Simulation summary

CoMnRuV [F$\bar{4}$3m] | r2SCAN+rVV10 | formation enthalpy -0.24 eV/atom